Simulation summary

r²SCAN+D3(BJ) predicts that a sheet of MoSeTe (P$\bar{3}$m1) (layer count 1) (remark: doubtful) has an electron affinity of 3.54 eV.
HSE06@PBE gives the (110) surface of CsTlClBr (P4mm) (3.4 Å film) an electron affinity of 1.75 eV.
DFT-PBEsol predicts that the (100) surface of MgCd4Se2Te3 (I-4m2) (9.0 Å film) has an electron affinity of 3.98 eV.
DFT (LDA) gives the In$_4$NP$_2$As (11$\bar{2}$0) surface (R3m) (film thickness 8.2 Å) an electron affinity of 4.53 eV.